Calculated properties

Within r2SCAN+rVV10, AuIBr (P-1) is found to have a σ_abs/V for a small spherical nanoparticle in water at λ = 400–700 nm of 17 μm²/μm³ and a σ_abs/V for a small spherical nanoparticle in water at λ = 700–1350 nm of 9.2 μm²/μm³.
PdTa2Se6 (C2/m) was studied in r2SCAN+rVV10, where its bulk elastic modulus equals 42 GPa.
MoScB3 (Cmcm) was studied in r2SCAN meta-GGA, where its Mo quadrupolar coupling constant C_Q (absolute value) equals 4.60 MHz and its highest ν_NQR(Mo) equals 1.27 MHz.
RhMg2Si2 (C2/m) was studied in r2SCAN meta-GGA, where its 4d orbital population per Rh atom (occupied states) equals 8.6, its occupied Rh 4d band centre relative to E_F equals -3.35 eV, its 3p orbital population per Si atom (occupied states) equals 3.4 and its occupied Si 3p band centre relative to E_F equals -3.59 eV.